Simulation summary

When Hf₅AlC₂ (P6̄m2, #187) is calculated with PET-OMat-S (machine-learned potential), the Hill-averaged shear modulus G_H is 77.74 GPa, the polycrystalline Young's modulus (Hill) is 193.5 GPa, the elastic constant C11 is 249.9 GPa, the elastic constant C12 is 71.35 GPa, the elastic constant C13 is 64.60 GPa and the elastic constant C33 is 235.8 GPa. When RuRhNiCo (Cmm2) is calculated with r2SCAN-L (remark: doubtful: it includes the strain energy of another functional's geometry), the enthalpy of formation is 0.29 eV/atom. We ran SCAN on Ba₅Bi₂OS (P4/mmm, #123) and found that its atomic volume is 37.2 Å³ per atom. We ran DD-r2SCANH on KNaBeGeCl₆ (R3, #146) (+1% equibiaxial strain in (0001)) and found that its calculated band gap is 7.14 eV. When Y₄SiGeSe₂ (Cmmm, #65) is calculated with PET-OMat-S (machine-learned potential), the atomic volume is 24.6 Å³ per atom. When LaRuAuGa₂ (P4/nmm, #129) is calculated with MACE-MPA-0 (machine-learned potential) (remark: doubtful: it relaxed to a cell whose proportions differ from the given one's by over 8%), the minimum optical phonon frequency ω_min at the Γ point (imaginary modes negative) is -70.69 1/cm. We ran DFT (PBEsol) on MoCo₅Si₄ (P4/mmm, #123) and found that its polycrystalline shear wave velocity is 3.128 km/s and its θ_D from the mean sound velocity is 474.5 K. When ordered Sn₀.₅₆₂₅Si₀.₄₃₇₅ (P3m1, #156) (under 6 GPa pressure) is calculated with DFT-LDA, the electronic DOS in a window of about ±0.4 eV centered on the Fermi energy is 0.171 states/eV per atom. We ran DFT (PBEsol) on AgCdCO₃H (P6̄m2, #187) and found that its Hill-averaged shear modulus G_H is 11.49 GPa, its polycrystalline Young's modulus (Hill) is 32.93 GPa, its elastic constant C11 is 111.0 GPa, its elastic constant C12 is 91.88 GPa and its elastic constant C13 is 52.05 GPa. We ran PET-OMat-S (machine-learned potential) on ReZrSe₄ (Cmmm, #65) and found that its atomic volume is 24.3 Å³ per atom. We ran BEEF-vdW on LaZnPS (R-3m) and found that its atomic volume is 23.8 Å³ per atom. We ran PET-MAD-S 1.6 (machine-learned potential) on Cd2Hg4Se3S3 (P1) and found that its atomic volume is 27.6 Å³ per atom. When V₂CrMo (P4/mmm, #123) is calculated with r2SCAN+rVV10, the electronic DOS in a window of about ±0.2 eV centered on the Fermi energy is 0.872 states/eV per atom and the average v_F is 4.988 10⁵ m/s. We ran HSE12s+SOC on Au5Al3 (Cmmm) and found that its atomic volume is 16.3 Å³ per atom. When Cu2SnSiCl12 (P-1) is calculated with DFT (PBEsol), the enthalpy of formation is -0.76 eV/atom. We ran r2SCAN meta-GGA on Nb₂MoWS₁₀ (P4̄m2, #115) and found that its enthalpy of formation is -0.55 eV/atom. We ran DFT-LDA on BaCdH₄F₈ (F222, #22) (cell parameters taken from SrCdH₄F₈) and found that its calculated lowest direct band-gap energy E_dir is 5.715 eV. When VCo₄Ga₃ (Cmcm, #63) is calculated with DFT (PBEsol), the electronic DOS in a window of about ±0.4 eV centered on the Fermi energy is 0.747 states/eV per atom, the spin polarization near E_F is 29.15 % and the largest local magnetic moment (spin contribution) is 0.547 μ_B. We ran MACE-MPA-0 (machine-learned potential) on RhAgP₂O₈ (C2/m, #12) and found that its minimum optical phonon frequency ω_min at the Γ point (imaginary modes negative) is 49.17 1/cm. We ran optB88-vdW on Hf₄FeIr₃ (I4/mmm, #139) and found that its magnetic moment per atom is 0.15 μB/atom. We ran rev-vdW-DF2 on Li₃In (I4/mmm, #139) and found that its polycrystalline shear wave velocity is 2.240 km/s and its θ_D from the mean sound velocity is 279.5 K. When CsMg2Sn2As3 (Pmmm) is calculated with r2SCAN meta-GGA, the calculated band gap is 0.00 eV. We ran HSE06 hybrid DFT on LiInGeS₄ (I4̄, #82) and found that its electron effective mass is 0.37 m_0. We ran r2SCAN meta-GGA on In₃PAsSb (Pm, #6) (-2% equibiaxial strain in (001)) and found that its a-axis length is 7.443 angstrom, its b-axis lattice constant is 4.284 angstrom, its unit cell dimension c is 10.85 angstrom, its density is 5.493 g cm⁻³, its average distance from each atom to its closest neighbor is 2.607 angstrom and its distance from arsenic to the closest atom in its first coordination shell is 2.581 angstrom.